DFT results

formula; space group; functional; ε″ (interband, 3 eV); ε″ (interband, 5 eV)
Pd6Ge2As; P-62m; r2SCAN; 11; 7.7